Computed values

## Cu₃Al₃Se₄S₂ (space group Cm)
DFT (PBEsol) results
energy of formation: -0.6 eV/atom

## SnSeS (space group I2₁2₁2₁)
HSE12s results
remark: doubtful: it includes the strain energy of another functional's geometry
energy of mixing from SnSe2 and SnS2 in the I-42d structure: 2.557 meV/atom

## MgBi₄O₈ (space group P1̄), under biaxial strain of -1% in the (001) plane
HISS results
calculated band gap: 2.7 eV

## β1-Cu₃Al
HSE06 hybrid DFT results
lowest optical phonon at the zone centre (negative if imaginary): 153.8 cm⁻¹

## m-LaNbO₄
DFT (PBEsol) results
energy of formation: -3.3 eV/atom

## SrRuIrSe6 (space group P312)
SevenNet-l3i5 (machine-learned potential) results
bulk modulus: 60 GPa

## La₂AlSbTe₆ (space group Cm)
r2SCAN+D3(BJ)-ATM results
mean electron mass: 0.28 m_e

## Ba₂Bi₂O₂S₃ (space group C2/m)
HSE06 hybrid DFT results
calculated band gap: 2.3 eV

## pyrite-type CdO₂
DFT-LDA results
calculated smallest direct gap: 1.359 eV

## KSc2BiO6 (space group R3), at 8 GPa
WC results
volume: 13 Å³/atom

## Hf₃C₂P (space group P3̄m1)
r2SCAN meta-GGA results
density of states within about 0.2 eV of the Fermi level: 0.178 states/eV per atom

## TaMo2N (space group C2/m)
r2SCAN+rVV10 results
volume: 13 Å³/atom

## PtCoO₂ delafossite
DFT (PBEsol) results
volume: 10 Å³/atom

## HfZr₂WN₄ (space group Pmm2)
SevenNet-0 (machine-learned potential) results
bulk modulus: 266 GPa

## InAl4P3As2 (space group Imm2), -1.2% biaxial strain in the (001) plane
HSE06 hybrid DFT results
remark: without LO-TO splitting
top optical phonon: 455 cm-1

## HfZrMoPd (space group P4mm)
TPSS results
volume: 18 Å³/atom